First-principles data

| formula | system | theory | remark | result |
|---|---|---|---|---|
| a free-standing (111) film of 8 cation layers cut from polar orthorhombic (Pca21) HfO2 | polar axis c, with 4 H2O taken up on each face per 45 Å² cell | r2SCAN+rVV10 | not checked against measurements | mean distance from OH to its 2 neighboring cations at the surface with negative polarization charge 2.13 angstrom; mean net charge from Bader analysis of OH with 2 cation neighbours on the polarisation's negative face -0.68 e; mean Bader charge of H2O bound to no cations (at the polarization's negative face) 0.00 e; mean bond distance of H2O with 1 neighboring cation at the surface with negative polarization charge 2.29 angstrom; average net Bader charge of 1-fold cation-coordinated H2O at the negative polar surface 0.02 e |
| free-standing Hf0.5Zr0.5O2 slab (parent phase: polar orthorhombic Pca21, orientation: (111), cation layers: 8) | P ∥ c, alternating Hf/Zr planes, 1 × (OH⁻ on the P+ face, H⁺ on the P− face) adsorbed per 45 Å² | r2SCAN+rVV10 | not checked against measurements | mean distance from OH to its 2 neighboring cations at the surface with negative polarization charge 2.20 angstrom; mean net charge from Bader analysis of OH with 2 cation neighbours on the polarisation's negative face -0.71 e |
| free-standing (001) slab of tetragonal (P42/nmc) ZrO2 with 2 cation layers | top and bottom surfaces each with 2 H2O added per 26 Å², Miller indices of the 3.6 × 3.6 × 5.2 Å cell | r2SCAN+rVV10 | not checked against measurements; the film left that phase as it relaxed, and what it became depends on the search | mean surface M–(μ_2-OH) distance 2.22 angstrom; average Bader charge on surface OH groups coordinated to 2 metal atoms -0.69 e |